{"compound": "gas-phase reaction BH3(PMe3) → BH3 + PMe3", "method": "PBE0-D3(BJ)", "B-P internuclear distance to the outgoing ligand in the undissociated reactant [Å]": 1.893, "total WMBO to the leaving ligand": 0.98, "inverse compliance constant of the breaking bond [N/m]": 219, "total Bader charge of the departing ligand in the reactant complex [e]": 0.12, "vertical electronic dissociation energy (unrelaxed fragments) [kJ mol⁻¹]": 262}
{"compound": "the gas-phase reaction BBr3(PH3) → BBr3 + PH3", "method": "PBE0-D3(BJ)", "B-P internuclear distance to the outgoing ligand in the undissociated reactant [Å]": 1.951, "total WMBO to the leaving ligand": 0.90, "inverse compliance constant of the breaking bond [N/m]": 171, "total Bader charge of the departing ligand in the reactant complex [e]": 0.18, "vertical electronic dissociation energy (unrelaxed fragments) [kJ mol⁻¹]": 165}